formula, space group, method, result
ordered Ta2.5Nb0.5W2, P4/mmm, r2SCAN, free-carrier plasma energy without interband screening 6.97 eV; lowest principal unscreened plasma frequency 5.77 eV; position of the lowest plasmon resonance 23.60 eV; −ε1/ε2 at 633 nm 0.19; solar absorptivity of the opaque material 35 %; luminous transmittance T_lum for a 10 nm thin film 27 %
CoCr2Se4, C2/m, r2SCAN, magnitude of CQ(Cr) 1.65 MHz; frequency of the uppermost Cr NQR line 0.830 MHz